Simulation summary

formula & space group & method & r2SCAN+SOC band gap [eV] \\
\hline
monoclinic lithium gold iodide (LiAuI4) & P21/c & r2SCAN with spin–orbit coupling & 0.57 \\